{"formula": "TaCl5 on CH3-terminated Si(111), all top-layer Si dangling bonds capped by CH3", "case": "intact molecule, surface coverage 0.87 nm^-2", "xc": "HSE06-D3//r2SCAN+rVV10", "remark": "not checked against measurements; the gap nearly closes, so it's sensitive to the cell and method", "E_ads (negative for stable adsorption) [eV]": -0.49}
{"formula": "Ti(OiPr)4 adsorbed on bare C54-TiSi2(001)", "case": "coverage 0.64 per nm², intact", "xc": "rev-vdW-DF2", "remark": "not checked against measurements; the thin slab distorts; the surface is metastable, as it has a lower form", "E_ads (negative for stable adsorption) [eV]": -3.65}
{"formula": "SiHCl3 adsorbed on Si-terminated tetragonal WSi2(112)", "xc": "rev-vdW-DF2", "remark": "this method missed its lab check", "adsorption energy (negative values indicate binding) [eV]": -0.40, "energy of formation from HCl(g), SiH4(g) and H2(g) [eV]": -2.82}
{"formula": "HfCp2Me2 adsorbed on hydroxylated α-Al2O3(0001), with 15.3 bridging OH per nm²", "case": "intact molecule, surface coverage 0.73 nm^-2", "xc": "rev-vdW-DF2//r2SCAN+rVV10", "remark": "not checked against measurements", "E_ads (negative for stable adsorption) [eV]": -0.79}
{"formula": "AlMe2Cl adsorbed on α-cristobalite SiO2(101) with 4.9 NH2 per nm²", "case": "intact molecule, surface coverage 0.61 nm^-2", "xc": "HSE06-D3//r2SCAN+rVV10", "remark": "not checked against measurements; counts from the monomer, though the vapour can be largely dimers; the surface is metastable, as it has a lower form", "E_ads (negative for stable adsorption) [eV]": -1.86}
{"formula": "Al(CH3CH(CH2)CH3)2Br adsorbed on a (110)-oriented, aluminum-terminated Al3Ta substrate", "xc": "rev-vdW-DF2", "remark": "this method missed its lab check; some starts fell apart, so it may be short-lived", "adsorption energy (negative values indicate binding) [eV]": -1.74, "reaction energy to form it from solid aluminum and gaseous HBr, CH4 and H2 [eV]": 2.26}
{"formula": "SiH2(NMe2)2 adsorbed on bare Ge(100), with buckled dimers (p(2×2))", "case": "intact molecule, surface coverage 0.78 nm^-2", "xc": "HSE06-D3//r2SCAN+rVV10", "remark": "the same calculation in r2SCAN+rVV10 missed its lab check", "E_ads (negative for stable adsorption) [eV]": -1.65}
{"formula": "C2H6 adsorbed on the clean Cu2O(111) surface", "case": "intact molecule, surface coverage 0.81 nm^-2", "xc": "rev-vdW-DF2//r2SCAN+rVV10", "E_ads (negative for stable adsorption) [eV]": -0.34}